At the r²SCAN+rVV10 with independent particles and HSE06's gap, where absorption reaches 1 per μm level, InSbBr$_{6}$ in C2 (remark: by direct transitions alone, 0.40 eV above the indirect gap) shows a photon energy at which absorption reaches 1 per μm of 3.35 eV.
According to r²SCAN with independent particles and G0W0's gap, where absorption reaches 1 per μm, CaO (gap: G0W0, wavelength: 589, thickness: 500) (remark: by direct transitions alone, 0.45 eV above the indirect gap) has a photon energy at which absorption reaches 1 per μm of 6.90 eV.
At the r²SCAN+rVV10 with independent particles and HSE06's gap, where absorption reaches 1 per μm level, Mg4Te3S in Pmm2 (remark: by direct transitions alone, 0.44 eV above the indirect gap) shows a photon energy at which absorption reaches 1 per μm of 3.10 eV.
According to r²SCAN with independent particles and HSE06's gap, where absorption reaches 1 per μm, BiMg$_{2}$O$_{6}$As in Cmcm has a photon energy at which absorption reaches 1 per μm of 5.00 eV.
According to r²SCAN with independent particles and HSE06's gap, where absorption reaches 1 per μm, In$_{2}$Se$_{5}$ in C2/m (remark: by direct transitions alone, 0.36 eV above the indirect gap) has a photon energy at which absorption reaches 1 per μm of 1.80 eV.
According to r²SCAN+U with independent particles and r²SCAN+U's gap, where absorption reaches 1 per μm, Y2VO5 in C2/c (remark: 1.06 eV above the gap) has a photon energy at which absorption reaches 1 per μm of 2.23 eV.
According to r²SCAN with independent particles and HSE06's gap, where absorption reaches 1 per μm, cristobalite-like BPO$_{4}$ (gap: HSE06, wavelength: 589, thickness: 500) (remark: by direct transitions alone, 0.98 eV above the indirect gap) has a photon energy at which absorption reaches 1 per μm of 10.59 eV.
According to r²SCAN with independent particles and HSE06's gap, where absorption reaches 1 per μm, Mn2TeO6 in P42/mnm (gap: HSE06, wavelength: 365, thickness: 500) has a photon energy at which absorption reaches 1 per μm of 2.37 eV.
According to r²SCAN with independent particles and HSE06's gap, where absorption reaches 1 per μm, MnCsH$_{3}$ in R-3m (remark: 0.39 eV above the gap) has a photon energy at which absorption reaches 1 per μm of 2.42 eV.
At the r²SCAN with independent particles and HSE06's gap, where absorption reaches 1 per μm level, chalcopyrite MgSiAs2 in I-42d (remark: 0.84 eV above the gap) shows a photon energy at which absorption reaches 1 per μm of 2.60 eV.
According to r²SCAN with independent particles and HSE06's gap, where absorption reaches 1 per μm, Cu2ZnGeTe2S2 in C2 has a photon energy at which absorption reaches 1 per μm of 1.10 eV.
At the r²SCAN with independent particles and HSE06's gap, where absorption reaches 1 per μm level, Nd$_{2}$BaS$_{4}$ in I-42d (remark: by direct transitions alone, 0.41 eV above the indirect gap) shows a photon energy at which absorption reaches 1 per μm of 3.18 eV.
According to r²SCAN with independent particles and r²SCANh's gap, where absorption reaches 1 per μm, Bi2Ga4O9 in Pbam (gap: own, wavelength: 580, thickness: 500) (remark: by direct transitions alone, 0.28 eV above the indirect gap) has a photon energy at which absorption reaches 1 per μm of 4.47 eV.
At the r²SCAN with independent particles and HSE06's gap, where absorption reaches 1 per μm level, Al$_{4}$Ga$_{2}$O$_{9}$ in P-3c1 (remark: by direct transitions alone, 0.09 eV above the indirect gap) shows a photon energy at which absorption reaches 1 per μm of 6.76 eV.